| crystal | space group | theory | computed least direct gap by G0W0 with spin-orbit coupling [eV] | computed excess of the least direct gap over the band gap by G0W0 with spin-orbit coupling [eV] |
|---|---|---|---|---|
| monoclinic Cl$_{3}$Tl | C2/m, #12 | G₀W₀@r2SCAN (with r2SCAN's spin-orbit coupling added) | 4.14 | 0.13 |